DFT results

We ran r2SCAN on N at the Σ3 (112)[1-10] symmetric tilt grain boundary in bcc W (one solute atom per 0.74 nm²) (remark: not checked against measurements) and found that its free-surface segregation energy from an interstitial site in bulk W (negative if bound) (solute left where the cleavage finds it) is -3.04 eV.